Relaxed structures from a DFT study of Mo((CH3)3CN)2Cl2 adsorbed on Mo(110) precovered with 11.4 H per nm²

They can include metastable forms and reference structures, such as a clean host or a free molecule. Learned potentials proposed many of the starting structures, and made any amorphous part.

A slab (C8Cl2H38Mo101N2), relaxed in rev-vdW-DF2 with the first 50 atoms held:
151
Lattice="13.6343 0 0 -4.5448 12.8545 0 0 0 25" pbc="T T F"
Mo 0 0 6
Mo 2.727 0 6
Mo 5.454 0 6
Mo 8.181 0 6
Mo 10.907 0 6
Mo -0.909 2.571 6
Mo 1.818 2.571 6
Mo 4.545 2.571 6
Mo 7.272 2.571 6
Mo 9.998 2.571 6
Mo -1.818 5.142 6
Mo 0.909 5.142 6
Mo 3.636 5.142 6
Mo 6.363 5.142 6
Mo 9.089 5.142 6
Mo -2.727 7.713 6
Mo 0 7.713 6
Mo 2.727 7.713 6
Mo 5.454 7.713 6
Mo 8.181 7.713 6
Mo -3.636 10.284 6
Mo -0.909 10.284 6
Mo 1.818 10.284 6
Mo 4.545 10.284 6
Mo 7.272 10.284 6
Mo 0.909 1.286 8.226
Mo 3.636 1.286 8.226
Mo 6.363 1.286 8.226
Mo 9.089 1.286 8.226
Mo 11.816 1.286 8.226
Mo 0 3.856 8.226
Mo 2.727 3.856 8.226
Mo 5.454 3.856 8.226
Mo 8.181 3.856 8.226
Mo 10.907 3.856 8.226
Mo -0.909 6.427 8.226
Mo 1.818 6.427 8.226
Mo 4.545 6.427 8.226
Mo 7.272 6.427 8.226
Mo 9.999 6.427 8.226
Mo -1.818 8.998 8.226
Mo 0.909 8.998 8.226
Mo 3.636 8.998 8.226
Mo 6.363 8.998 8.226
Mo 9.089 8.998 8.226
Mo -2.727 11.569 8.226
Mo 0 11.569 8.226
Mo 2.727 11.569 8.226
Mo 5.454 11.569 8.226
Mo 8.181 11.569 8.226
Mo -0.9 2.562 10.448
Mo 4.552 2.564 10.438
Mo -1.801 5.144 10.438
Mo 0.92 5.132 10.436
Mo 9.104 5.147 10.447
Mo -2.719 7.706 10.445
Mo 0.002 7.694 10.433
Mo 2.734 7.707 10.444
Mo 5.461 7.708 10.438
Mo 8.186 7.717 10.448
Mo -0.909 10.268 10.448
Mo 7.267 10.288 10.436
Mo 9.998 10.278 10.448
Mo -4.536 12.848 10.438
Mo 8.168 0.01 10.452
Mo 10.877 0.025 10.488
Mo 1.842 2.553 10.451
Mo 7.311 2.562 10.463
Mo 10.012 2.589 10.457
Mo 3.659 5.126 10.451
Mo 6.375 5.136 10.452
Mo 1.805 10.267 10.456
Mo 4.512 10.301 10.485
Mo -1.802 12.841 10.456
Mo 0.931 12.819 10.47
Mo 6.43 1.255 12.537
Mo 0.974 1.253 12.629
Mo 11.886 1.273 12.604
Mo 0.088 3.843 12.635
Mo 2.785 3.808 12.639
Mo 8.219 3.835 12.618
Mo 11.006 3.866 12.601
Mo 1.85 6.34 12.622
Mo -0.863 6.393 12.648
Mo 4.596 6.385 12.631
Mo 7.329 6.434 12.612
Mo 10.053 6.433 12.639
Mo -1.804 8.945 12.634
Mo 0.933 8.922 12.595
Mo 3.671 8.935 12.601
Mo 6.381 8.985 12.636
Mo 9.113 8.979 12.644
Mo -2.708 11.508 12.614
Mo 0.052 11.522 12.648
Mo 5.489 11.545 12.576
Mo 8.198 11.552 12.632
Mo 3.679 1.241 12.674
Mo 5.499 3.838 12.67
Mo 9.177 1.274 12.917
Mo 2.794 11.493 12.898
H 9.618 3.07 13.609
H 2.212 7.962 13.605
H 2.191 0.311 13.725
H 13.158 0.358 13.69
H 1.334 2.918 13.741
H 4.035 2.922 13.735
H 12.298 2.953 13.665
H 3.144 5.478 13.728
H 8.614 5.525 13.695
H 11.322 5.536 13.739
H 5.887 5.553 13.726
H -0.517 8.05 13.726
H 4.94 8.068 13.723
H 7.652 8.09 13.738
H 1.188 10.454 13.698
H -1.434 10.603 13.703
H 6.74 10.666 13.719
H 9.469 10.652 13.733
H 0.4 5.501 13.763
H 10.371 8.09 13.763
Cl 4.806 0.288 14.812
Mo 7.487 0.485 14.798
Cl 6.729 3.101 14.813
N 9.268 1.214 14.928
N 3.028 11.413 14.897
H 10.891 3.519 15.3
H 3.111 8.593 15.32
H 12.003 1.301 15.356
H 1.474 9.247 15.636
H 5.123 9.909 15.727
H 9.267 3.753 16.005
C 2.512 9.215 16
C 10.003 1.687 16.128
C 10.216 3.21 16.112
C 3.109 10.614 16.141
C 11.364 0.987 16.197
H 6.718 12.748 16.151
C 4.592 10.462 16.516
H 5.081 11.438 16.628
H 2.517 8.717 16.983
H 1.239 11.325 17.011
H 11.886 1.258 17.129
H 10.688 3.514 17.059
C 2.315 11.354 17.236
H 8.171 1.798 17.325
H 2.617 12.41 17.329
C 9.182 1.358 17.387
H 9.1 0.277 17.547
H 4.693 9.905 17.461
H 2.48 10.883 18.217
H 9.668 1.788 18.275

A slab (C8Cl2H38Mo101N2), relaxed in rev-vdW-DF2 with the first 50 atoms held:
151
Lattice="13.6343 0 0 -4.5448 12.8545 0 0 0 25" pbc="T T F"
Mo 0 0 6
Mo 2.727 0 6
Mo 5.454 0 6
Mo 8.181 0 6
Mo 10.907 0 6
Mo -0.909 2.571 6
Mo 1.818 2.571 6
Mo 4.545 2.571 6
Mo 7.272 2.571 6
Mo 9.998 2.571 6
Mo -1.818 5.142 6
Mo 0.909 5.142 6
Mo 3.636 5.142 6
Mo 6.363 5.142 6
Mo 9.089 5.142 6
Mo -2.727 7.713 6
Mo 0 7.713 6
Mo 2.727 7.713 6
Mo 5.454 7.713 6
Mo 8.181 7.713 6
Mo -3.636 10.284 6
Mo -0.909 10.284 6
Mo 1.818 10.284 6
Mo 4.545 10.284 6
Mo 7.272 10.284 6
Mo 0.909 1.286 8.226
Mo 3.636 1.286 8.226
Mo 6.363 1.286 8.226
Mo 9.089 1.286 8.226
Mo 11.816 1.286 8.226
Mo 0 3.856 8.226
Mo 2.727 3.856 8.226
Mo 5.454 3.856 8.226
Mo 8.181 3.856 8.226
Mo 10.907 3.856 8.226
Mo -0.909 6.427 8.226
Mo 1.818 6.427 8.226
Mo 4.545 6.427 8.226
Mo 7.272 6.427 8.226
Mo 9.999 6.427 8.226
Mo -1.818 8.998 8.226
Mo 0.909 8.998 8.226
Mo 3.636 8.998 8.226
Mo 6.363 8.998 8.226
Mo 9.089 8.998 8.226
Mo -2.727 11.569 8.226
Mo 0 11.569 8.226
Mo 2.727 11.569 8.226
Mo 5.454 11.569 8.226
Mo 8.181 11.569 8.226
Mo 8.17 0.003 10.447
Mo -0.898 2.571 10.437
Mo 1.842 2.558 10.442
Mo 4.551 2.567 10.433
Mo 0.92 5.135 10.438
Mo 3.66 5.127 10.449
Mo 9.104 5.146 10.446
Mo -2.72 7.712 10.446
Mo -0.001 7.694 10.434
Mo 2.732 7.708 10.446
Mo 5.462 7.701 10.431
Mo 8.186 7.716 10.446
Mo -0.911 10.271 10.449
Mo 10.875 0.024 10.479
Mo 7.318 2.559 10.461
Mo 10.019 2.586 10.457
Mo -1.813 5.143 10.451
Mo 6.385 5.131 10.459
Mo 1.805 10.269 10.458
Mo 4.508 10.291 10.473
Mo 7.268 10.292 10.451
Mo 9.996 10.279 10.451
Mo -1.803 12.841 10.454
Mo 0.926 12.817 10.463
Mo 9.091 12.847 10.453
Mo 6.413 1.247 12.524
Mo 0.992 1.272 12.618
Mo 11.905 1.313 12.621
Mo 0.072 3.847 12.63
Mo 2.783 3.812 12.637
Mo 8.227 3.811 12.635
Mo 10.955 3.85 12.595
Mo 1.854 6.351 12.623
Mo 4.597 6.389 12.627
Mo 7.334 6.422 12.616
Mo 10.058 6.431 12.632
Mo -1.806 8.948 12.64
Mo 0.934 8.93 12.603
Mo 3.667 8.942 12.597
Mo 6.378 8.96 12.62
Mo 9.117 8.996 12.648
Mo -2.716 11.51 12.617
Mo 0.059 11.53 12.648
Mo 5.458 11.527 12.606
Mo 3.681 1.251 12.672
Mo 5.5 3.839 12.667
Mo -0.855 6.411 12.651
Mo 8.194 11.551 12.665
Mo 9.174 1.332 12.868
Mo 2.804 11.516 12.908
H 2.209 7.972 13.624
H 6.732 12.605 13.561
H 2.204 0.314 13.71
H 13.241 0.454 13.682
H 1.325 2.939 13.739
H 4.033 2.931 13.735
H 12.27 2.997 13.675
H 3.148 5.48 13.723
H 8.642 5.503 13.686
H 11.342 5.537 13.709
H 5.891 5.564 13.722
H -0.526 8.07 13.749
H 4.933 8.063 13.717
H 7.659 8.079 13.725
H 1.217 10.469 13.7
H 6.647 10.523 13.715
H -1.429 10.613 13.698
H 0.406 5.501 13.756
H 10.364 8.087 13.765
H 9.463 10.66 13.766
Cl 4.823 0.317 14.795
Mo 7.506 0.601 14.774
Cl 6.711 3.169 14.844
N 9.263 1.419 14.862
N 3.082 11.525 14.901
H 10.774 3.721 15.072
H 3.279 8.739 15.285
H 12.001 1.553 15.365
H 1.622 9.301 15.663
H 5.251 10.146 15.747
C 10.153 3.464 15.947
H 9.193 3.99 15.861
C 2.669 9.314 15.999
C 9.966 1.946 16.055
C 3.198 10.738 16.149
H 11.248 0.174 16.201
C 11.336 1.27 16.196
C 4.684 10.664 16.535
H 5.114 11.666 16.658
H 10.686 3.842 16.835
H 2.729 8.793 16.968
H 1.3 11.398 17.001
H 11.82 1.59 17.132
H 8.111 2.075 17.221
C 2.372 11.443 17.242
C 9.129 1.663 17.316
H 2.654 12.503 17.352
H 9.07 0.587 17.525
H 4.808 10.108 17.477
H 9.593 2.142 18.192
H 2.531 10.961 18.218

A slab (C8Cl2H38Mo101N2), relaxed in rev-vdW-DF2 with the first 50 atoms held:
151
Lattice="13.6343 0 0 -4.5448 12.8545 0 0 0 25" pbc="T T F"
Mo 0 0 6
Mo 2.727 0 6
Mo 5.454 0 6
Mo 8.181 0 6
Mo 10.907 0 6
Mo -0.909 2.571 6
Mo 1.818 2.571 6
Mo 4.545 2.571 6
Mo 7.272 2.571 6
Mo 9.998 2.571 6
Mo -1.818 5.142 6
Mo 0.909 5.142 6
Mo 3.636 5.142 6
Mo 6.363 5.142 6
Mo 9.089 5.142 6
Mo -2.727 7.713 6
Mo 0 7.713 6
Mo 2.727 7.713 6
Mo 5.454 7.713 6
Mo 8.181 7.713 6
Mo -3.636 10.284 6
Mo -0.909 10.284 6
Mo 1.818 10.284 6
Mo 4.545 10.284 6
Mo 7.272 10.284 6
Mo 0.909 1.286 8.226
Mo 3.636 1.286 8.226
Mo 6.363 1.286 8.226
Mo 9.089 1.286 8.226
Mo 11.816 1.286 8.226
Mo 0 3.856 8.226
Mo 2.727 3.856 8.226
Mo 5.454 3.856 8.226
Mo 8.181 3.856 8.226
Mo 10.907 3.856 8.226
Mo -0.909 6.427 8.226
Mo 1.818 6.427 8.226
Mo 4.545 6.427 8.226
Mo 7.272 6.427 8.226
Mo 9.999 6.427 8.226
Mo -1.818 8.998 8.226
Mo 0.909 8.998 8.226
Mo 3.636 8.998 8.226
Mo 6.363 8.998 8.226
Mo 9.089 8.998 8.226
Mo -2.727 11.569 8.226
Mo 0 11.569 8.226
Mo 2.727 11.569 8.226
Mo 5.454 11.569 8.226
Mo 8.181 11.569 8.226
Mo 5.475 0.007 10.431
Mo 8.214 0.035 10.411
Mo -0.904 2.566 10.445
Mo 1.826 2.565 10.436
Mo 7.278 2.578 10.448
Mo -1.814 5.128 10.446
Mo 3.644 5.137 10.435
Mo 6.376 5.135 10.44
Mo 9.099 5.143 10.448
Mo 5.443 7.719 10.442
Mo 8.184 7.708 10.449
Mo -3.622 10.277 10.447
Mo 4.553 10.298 10.444
Mo -4.531 12.844 10.443
Mo -1.791 12.831 10.445
Mo 4.57 2.561 10.451
Mo 10.01 2.576 10.465
Mo 0.918 5.142 10.456
Mo -2.722 7.707 10.46
Mo 0.009 7.708 10.462
Mo 2.701 7.722 10.495
Mo -0.879 10.246 10.484
Mo 1.807 10.252 10.507
Mo 7.267 10.29 10.456
Mo 6.377 12.849 10.452
Mo 2.793 11.604 12.506
Mo 3.681 1.24 12.605
Mo 0.946 1.261 12.612
Mo 9.141 1.268 12.561
Mo 11.886 1.278 12.639
Mo 2.758 3.785 12.616
Mo 5.501 3.808 12.627
Mo 8.245 3.838 12.621
Mo -0.872 6.364 12.608
Mo 1.846 6.391 12.592
Mo 4.587 6.367 12.595
Mo 7.318 6.407 12.632
Mo -1.794 8.93 12.583
Mo 6.388 8.959 12.599
Mo 9.121 8.952 12.637
Mo -2.689 11.517 12.617
Mo 8.207 11.546 12.618
Mo 6.407 1.269 12.724
Mo 0.029 3.791 12.652
Mo 10.963 3.852 12.667
Mo 10.02 6.388 12.664
Mo 3.604 8.903 12.717
Mo 0.011 11.513 12.721
Mo 5.448 11.521 12.748
Mo 0.926 9.063 13.071
H 3.166 5.431 13.603
H 5.01 8.058 13.613
H 6.876 10.581 13.649
H 4.823 0.329 13.739
H 13.145 0.341 13.721
H 2.235 0.395 13.651
H 10.443 0.396 13.667
H 1.324 2.913 13.743
H 4.046 2.894 13.711
H 9.52 2.917 13.695
H 6.8 2.993 13.739
H 0.397 5.445 13.674
H 5.862 5.475 13.692
H -0.556 7.956 13.728
H 7.649 8.075 13.722
H 10.38 8.059 13.742
H 9.461 10.635 13.694
H 12.209 2.948 13.784
H 8.573 5.504 13.75
H 11.293 5.516 13.777
N 2.616 8.713 14.578
N 0.294 10.636 14.599
Mo 2.308 10.682 14.685
H -2.452 10.952 14.82
Cl 7.059 0.419 15.032
H 2.075 5.981 15.168
H 4.464 6.587 15.169
Cl 4.752 11.053 15.254
H -1.686 12.503 15.383
H -1.616 8.804 15.611
C -1.859 11.449 15.623
H 0.816 7.063 15.803
C 2.845 7.908 15.847
H 5.023 8.147 15.841
C -0.554 10.691 15.848
C 1.856 6.742 15.934
C 4.27 7.352 15.937
C -0.93 9.284 16.327
H -0.059 8.633 16.438
H -2.497 11.394 16.521
H 0.333 12.527 16.62
H 1.95 6.242 16.911
H 4.399 6.861 16.914
C 0.211 11.48 16.93
C 2.655 8.808 17.083
H 3.345 9.667 17.074
H 1.211 11.072 17.143
H 1.623 9.16 17.183
H -1.443 9.346 17.299
H -0.351 11.46 17.877
H 2.884 8.227 17.99

A slab (C8Cl2H38Mo101N2), relaxed in rev-vdW-DF2 with the first 50 atoms held:
151
Lattice="13.6343 0 0 -4.5448 12.8545 0 0 0 25" pbc="T T F"
Mo 0 0 6
Mo 2.727 0 6
Mo 5.454 0 6
Mo 8.181 0 6
Mo 10.907 0 6
Mo -0.909 2.571 6
Mo 1.818 2.571 6
Mo 4.545 2.571 6
Mo 7.272 2.571 6
Mo 9.998 2.571 6
Mo -1.818 5.142 6
Mo 0.909 5.142 6
Mo 3.636 5.142 6
Mo 6.363 5.142 6
Mo 9.089 5.142 6
Mo -2.727 7.713 6
Mo 0 7.713 6
Mo 2.727 7.713 6
Mo 5.454 7.713 6
Mo 8.181 7.713 6
Mo -3.636 10.284 6
Mo -0.909 10.284 6
Mo 1.818 10.284 6
Mo 4.545 10.284 6
Mo 7.272 10.284 6
Mo 0.909 1.286 8.226
Mo 3.636 1.286 8.226
Mo 6.363 1.286 8.226
Mo 9.089 1.286 8.226
Mo 11.816 1.286 8.226
Mo 0 3.856 8.226
Mo 2.727 3.856 8.226
Mo 5.454 3.856 8.226
Mo 8.181 3.856 8.226
Mo 10.907 3.856 8.226
Mo -0.909 6.427 8.226
Mo 1.818 6.427 8.226
Mo 4.545 6.427 8.226
Mo 7.272 6.427 8.226
Mo 9.999 6.427 8.226
Mo -1.818 8.998 8.226
Mo 0.909 8.998 8.226
Mo 3.636 8.998 8.226
Mo 6.363 8.998 8.226
Mo 9.089 8.998 8.226
Mo -2.727 11.569 8.226
Mo 0 11.569 8.226
Mo 2.727 11.569 8.226
Mo 5.454 11.569 8.226
Mo 8.181 11.569 8.226
Mo -0.003 0.012 10.433
Mo 2.761 0.023 10.445
Mo -0.876 2.554 10.45
Mo 7.281 2.568 10.447
Mo 10.011 2.571 10.443
Mo -1.802 5.132 10.449
Mo 0.928 5.131 10.445
Mo 6.374 5.137 10.448
Mo 9.102 5.136 10.444
Mo 2.731 7.71 10.445
Mo 5.453 7.698 10.444
Mo 9.972 10.217 10.41
Mo 1.809 10.286 10.445
Mo 4.554 10.277 10.439
Mo 7.277 10.271 10.444
Mo 6.37 12.841 10.445
Mo 3.639 12.853 10.431
Mo 5.446 0.015 10.479
Mo 1.851 2.558 10.483
Mo 4.551 2.575 10.456
Mo 3.636 5.138 10.455
Mo -2.72 7.703 10.482
Mo -0.019 7.718 10.475
Mo 8.177 7.683 10.454
Mo -0.926 10.276 10.475
Mo -2.785 11.551 12.426
Mo 6.429 1.28 12.583
Mo 9.159 1.278 12.614
Mo 11.871 1.261 12.61
Mo 0.078 3.796 12.616
Mo 2.782 3.81 12.624
Mo 10.963 3.825 12.639
Mo 5.521 3.859 12.6
Mo 8.277 3.87 12.648
Mo -0.854 6.387 12.626
Mo 1.874 6.383 12.646
Mo 7.308 6.372 12.646
Mo 10.063 6.409 12.634
Mo 6.387 8.934 12.6
Mo 0.971 8.979 12.615
Mo 3.68 8.962 12.632
Mo 2.778 11.539 12.615
Mo 5.479 11.534 12.617
Mo 0.946 1.256 12.741
Mo 4.588 6.405 12.659
Mo 9.152 8.998 12.652
Mo 8.153 11.506 12.665
Mo 0.095 11.615 12.692
Mo 3.661 1.207 12.8
Mo -1.71 9.107 13.018
H 7.748 0.336 13.62
H 6.854 2.997 13.626
H 13.038 0.286 13.669
H 10.429 0.362 13.7
H 4.078 2.933 13.728
H 12.255 2.905 13.724
H 0.414 5.458 13.714
H 3.141 5.492 13.742
H 11.339 5.486 13.712
H -0.366 7.937 13.674
H 7.699 8.025 13.666
H 10.399 8.007 13.686
H 2.235 8.065 13.712
H 4.952 8.074 13.742
H 1.349 10.603 13.693
H 4.028 10.645 13.728
H 6.626 10.562 13.731
H 9.514 2.936 13.751
H 5.839 5.504 13.766
H 8.573 5.508 13.772
N -0.378 12.834 14.517
Mo -1.972 11.595 14.654
Cl 9.069 10.523 14.813
H 6.622 1.344 14.895
N -1.614 9.706 14.957
Cl 1.268 0.789 15.267
H 5.273 2.411 15.443
H 2.119 11.824 15.492
H -2.474 7.112 15.563
C 5.839 1.498 15.662
H -0.05 7.464 15.709
C 4.937 0.277 15.792
H 0.693 10.998 16.145
H 9.997 8.305 16.208
C 1.267 11.932 16.18
C -2.631 7.882 16.331
C -1.545 8.968 16.253
H 0.656 9.001 16.255
C -0.171 8.295 16.416
H 6.396 1.651 16.6
H 3.404 1.525 16.731
C 3.964 0.605 16.943
H -1.308 12.66 17.136
H 1.665 12.067 17.197
H -2.576 7.395 17.316
H -2.717 10.505 17.287
H -0.086 7.889 17.436
C -1.77 9.952 17.413
H -0.941 10.665 17.505
H 4.544 0.751 17.866
H -1.837 9.401 18.363

A slab (C8Cl2H38Mo101N2), relaxed in rev-vdW-DF2 with the first 50 atoms held:
151
Lattice="13.6343 0 0 -4.5448 12.8545 0 0 0 25" pbc="T T F"
Mo 0 0 6
Mo 2.727 0 6
Mo 5.454 0 6
Mo 8.181 0 6
Mo 10.907 0 6
Mo -0.909 2.571 6
Mo 1.818 2.571 6
Mo 4.545 2.571 6
Mo 7.272 2.571 6
Mo 9.998 2.571 6
Mo -1.818 5.142 6
Mo 0.909 5.142 6
Mo 3.636 5.142 6
Mo 6.363 5.142 6
Mo 9.089 5.142 6
Mo -2.727 7.713 6
Mo 0 7.713 6
Mo 2.727 7.713 6
Mo 5.454 7.713 6
Mo 8.181 7.713 6
Mo -3.636 10.284 6
Mo -0.909 10.284 6
Mo 1.818 10.284 6
Mo 4.545 10.284 6
Mo 7.272 10.284 6
Mo 0.909 1.286 8.226
Mo 3.636 1.286 8.226
Mo 6.363 1.286 8.226
Mo 9.089 1.286 8.226
Mo 11.816 1.286 8.226
Mo 0 3.856 8.226
Mo 2.727 3.856 8.226
Mo 5.454 3.856 8.226
Mo 8.181 3.856 8.226
Mo 10.907 3.856 8.226
Mo -0.909 6.427 8.226
Mo 1.818 6.427 8.226
Mo 4.545 6.427 8.226
Mo 7.272 6.427 8.226
Mo 9.999 6.427 8.226
Mo -1.818 8.998 8.226
Mo 0.909 8.998 8.226
Mo 3.636 8.998 8.226
Mo 6.363 8.998 8.226
Mo 9.089 8.998 8.226
Mo -2.727 11.569 8.226
Mo 0 11.569 8.226
Mo 2.727 11.569 8.226
Mo 5.454 11.569 8.226
Mo 8.181 11.569 8.226
Mo 8.178 0 10.435
Mo -0.903 2.576 10.443
Mo 4.545 2.57 10.423
Mo 0.906 5.142 10.446
Mo 3.645 5.121 10.442
Mo 9.095 5.149 10.444
Mo 0.002 7.709 10.441
Mo 2.724 7.711 10.448
Mo 8.179 7.713 10.447
Mo -0.918 10.271 10.449
Mo 7.262 10.288 10.443
Mo 0.933 12.819 10.439
Mo 10.888 0.024 10.464
Mo 1.826 2.556 10.454
Mo 7.317 2.565 10.455
Mo 10.017 2.59 10.461
Mo -1.819 5.149 10.456
Mo 6.372 5.131 10.453
Mo -2.722 7.709 10.456
Mo 5.449 7.711 10.454
Mo -3.639 10.294 10.451
Mo 1.81 10.267 10.461
Mo 4.509 10.294 10.473
Mo -4.543 12.848 10.452
Mo -1.805 12.837 10.466
Mo 6.417 1.249 12.505
Mo 0.943 1.277 12.628
Mo 3.688 1.273 12.643
Mo 11.841 1.304 12.6
Mo 0.052 3.84 12.64
Mo 2.763 3.814 12.641
Mo 8.209 3.817 12.629
Mo 10.932 3.864 12.599
Mo 1.815 6.36 12.612
Mo 4.561 6.39 12.622
Mo 7.29 6.457 12.624
Mo -1.791 8.997 12.612
Mo 0.92 8.978 12.588
Mo 6.375 8.969 12.645
Mo 9.099 8.965 12.644
Mo 0.095 11.575 12.639
Mo 5.441 11.598 12.588
Mo 8.158 11.588 12.633
Mo 5.481 3.831 12.667
Mo -0.904 6.435 12.676
Mo 10.03 6.488 12.66
Mo 3.643 8.917 12.668
Mo -2.735 11.559 12.675
Mo 9.144 1.329 12.87
Mo 2.75 11.494 12.903
H 8.626 5.477 13.648
H 2.124 7.997 13.644
H -3.2 9.915 13.648
H 5.064 9.969 13.646
H -1.285 10.679 13.639
H 2.285 0.406 13.664
H 4.012 2.951 13.744
H 12.256 2.955 13.655
H 3.116 5.465 13.701
H 5.875 5.506 13.675
H -0.573 8.084 13.75
H 7.781 9.944 13.676
H -4.117 12.421 13.719
H 6.879 12.457 13.709
H 1.284 2.934 13.756
H 0.375 5.505 13.75
H 11.306 5.588 13.756
H 4.393 7.759 13.923
H 6.903 7.732 13.959
H 9.602 7.738 13.993
Cl 4.782 0.334 14.78
Mo 7.45 0.583 14.764
Cl 6.705 3.159 14.839
N 9.233 1.353 14.868
N 2.87 11.493 14.895
H 10.788 3.627 15.072
H 11.974 1.409 15.317
H 2.727 8.693 15.476
H 1.15 9.524 15.626
H 9.216 3.912 15.875
H 4.838 9.874 15.874
C 10.171 3.375 15.952
C 9.963 1.858 16.054
C 2.149 9.408 16.077
H 11.206 0.062 16.192
C 11.321 1.155 16.169
C 2.866 10.754 16.179
C 4.324 10.514 16.605
H 4.878 11.461 16.674
H 10.714 3.742 16.837
H 1.051 11.651 17.009
H 11.837 1.478 17.087
H 2.027 8.976 17.083
C 2.127 11.606 17.231
C 9.144 1.579 17.326
H 8.137 2.026 17.257
H 2.513 12.639 17.276
H 9.053 0.501 17.514
H 4.356 10.015 17.586
H 9.639 2.027 18.2
H 2.258 11.173 18.234
